DFT results

NaYb(CO3)F2 [Pnma]
functional: DFT-HSE06
calculated E<sub>g</sub>: 4.22 eV

KFeAs<sub>2</sub>O<sub>7</sub> [P-1, #2]
functional: r2SCAN+U
valence band effective density of states N<sub>v</sub> at 300 K: 9.7e+20 cm^-3
energy offset ΔE to the next same-spin valence band: 0.00 eV
energy distance to the opposite-spin VBM: 0.03 eV